Crystal & Symmetry & Case & Theory & RPBE ΔE$_{ads}$(*N) [eV] \\
\hline
B2 TiCo(110) & - & - & RPBE & -1.76 \\
Sc$_2$CuSi$_3$(111) & Fmmm, #69 & - & RPBE & -0.83 \\
Mn2Fe3Al4 & P-3m1 & (10-13) surface & RPBE & -0.59 \\
SrCu$_2$Ga$_3$(100) & Cmcm, #63 & - & RPBE & -0.59 \\